Q: What does PBE+D3(BJ) give for trigonal Sn<sub>3</sub>TiS<sub>4</sub>Se<sub>4</sub> (P3m1) (remark: doubtful: differences from other cells or methods may come from unequal k-meshes, smearings or other settings; without LO-TO splitting)?
A: The maximum zone-center phonon frequency (no LO-TO splitting) is 332 cm^-1.

Task: estimate the optB88-vdW result for LiAu2 (P-3m1) (remark: without LO-TO splitting).
Answer: maximum zone-center phonon frequency (no LO-TO splitting) 411 cm^-1

Task: estimate the PET-MAD-S 1.6 (machine-learned potential) result for Au2Ga2S3Se (Pm) (remark: without LO-TO splitting).
Answer: maximum zone-center phonon frequency (no LO-TO splitting) 343 cm^-1

Q: What does MACE-MPA-0+D3(BJ) (machine-learned potential) give for monoclinic SnPtS<sub>4</sub> (P2/m) (-1.5% biaxial strain in the (001) plane) (remark: without LO-TO splitting)?
A: The maximum zone-center phonon frequency (no LO-TO splitting) is 331 cm^-1.

Task: estimate the PET-OMAD-S (machine-learned potential) result for rhombohedral Sc<sub>6</sub>GaN<sub>7</sub> (R-3m) (remark: without LO-TO splitting).
Answer: maximum zone-center phonon frequency (no LO-TO splitting) 657 cm^-1

Task: estimate the PET-OMat-S (machine-learned potential) result for ZrTi3Si4 (Pm) (remark: without LO-TO splitting).
Answer: maximum zone-center phonon frequency (no LO-TO splitting) 428 cm^-1

Q: What does DFT (PBEsol) give for hcp Ru (P63/mmc) (+1% biaxial strain in the (0001) plane, other dimensions held) (remark: without LO-TO splitting)?
A: The maximum zone-center phonon frequency (no LO-TO splitting) is 260 cm^-1.

Task: estimate the GFN1-xTB (tight binding) result for rhombohedral Pb<sub>3</sub>CdTe<sub>4</sub> (R-3m) (remark: without LO-TO splitting).
Answer: maximum zone-center phonon frequency (no LO-TO splitting) 162 cm^-1

Q: What does PET-OMat-S (machine-learned potential) give for tetragonal Fe<sub>2</sub>CoPd (P4/mmm) (-1.5% biaxial strain in the (001) plane) (remark: without LO-TO splitting)?
A: The maximum zone-center phonon frequency (no LO-TO splitting) is 241 cm^-1.

Task: estimate the PET-MAD-S 1.6 (machine-learned potential) result for tetragonal GaAl<sub>2</sub>As<sub>3</sub> (I-4m2) (+1% uniaxial strain along [001]) (remark: without LO-TO splitting).
Answer: maximum zone-center phonon frequency (no LO-TO splitting) 388 cm^-1

Task: estimate the PBE+D3(BJ) result for trigonal ZrSe<sub>2</sub> (P-3m1) (remark: without LO-TO splitting).
Answer: maximum zone-center phonon frequency (no LO-TO splitting) 249 cm^-1

Q: What does DFT (PBE) give for tetragonal ordered Mg<sub>0.5</sub>Zn<sub>0.5</sub>O (P4/mmm) (-2.25% biaxial strain in the (100) plane) (remark: without LO-TO splitting)?
A: The maximum zone-center phonon frequency (no LO-TO splitting) is 528 cm^-1.

Task: estimate the r²SCAN+D3(BJ)-ATM result for tetragonal ordered Cd<sub>0.5</sub>Zn<sub>0.5</sub>S (P-4m2) (remark: without LO-TO splitting).
Answer: maximum zone-center phonon frequency (no LO-TO splitting) 313 cm^-1

Task: estimate the PET-MAD-S 1.6 (machine-learned potential) result for rhombohedral CdBe<sub>4</sub>S<sub>3</sub>Se<sub>2</sub> (R3m) (remark: without LO-TO splitting).
Answer: maximum zone-center phonon frequency (no LO-TO splitting) 644 cm^-1

Task: estimate the DFT (PBEsol) result for tetragonal ZrTi<sub>2</sub>N<sub>3</sub> (I4/mmm) (remark: without LO-TO splitting).
Answer: maximum zone-center phonon frequency (no LO-TO splitting) 600 cm^-1

Q: What does PET-OMat-S (machine-learned potential) give for Mg2LaPt9 (R-3m) (remark: without LO-TO splitting)?
A: The maximum zone-center phonon frequency (no LO-TO splitting) is 242 cm^-1.